F/Si(100)-(2×1) (1 ML, one F per dimer atom), surface Si atom (bonded to F and 2 Si, and to N of the adsorbate; 1.3 Å below the adsorbate-free surface's top heavy atom) beside intact adsorbed SiMe3(NMe2), at a coverage of 0.85/nm² by r2SCAN on r2SCAN+rVV10 geometries -> Bader charge on Si in the ground state 1.26 e, q_Bader(Si) with the core hole (hole charge included) 0.21 e
α-quartz silica in #154, V_{Si}–Hf_{Si} pair, net charge 0 e by r2SCAN -> net Bader charge of one silicon atom located 3.2 Å from the centre of the defect 3.21 e, net Bader charge of one silicon atom located 3.3 Å from the centre of the defect 3.21 e, net Bader charge of one silicon atom located 3.4 Å from the centre of the defect 3.21 e, net Bader charge of one oxygen atom located 3.6 Å from the centre of the defect -1.62 e, net Bader charge of one oxygen atom located 3.7 Å from the centre of the defect -1.61 e, net Bader charge of one oxygen atom located 3.8 Å from the centre of the defect -1.61 e
4H-silicon carbide in #186, P_{C}–O_{C} pair, 4H polytype, charge +1, on the C site with 4 Si at 1.89 Å, atom: Si with 2 C at 1.86 to 1.87 Å, 1 P at 2.24 Å, 1 O at 2.35 Å and 1 Si at 2.51 Å, 2.2 Å from the defect by r2SCAN -> ground-state Bader charge of Si 1.87 e, Bader charge difference Δq of Si (defective minus pristine crystal) -0.86 e
clean β-Si3N4(0001) surface, surface Si atom (bonded to 3 N, and to Cl of the adsorbate; 0.3 Å below the adsorbate-free surface's top heavy atom) beside intact adsorbed HCl, at a coverage of 0.67/nm² by r2SCAN on r2SCAN+rVV10 geometries (remark: the surface is metastable, as it has a lower form; at best metastable, as a reacted form is lower) -> Bader charge on Si in the ground state 2.97 e, q_Bader(Si) with the core hole (hole charge included) 2.75 e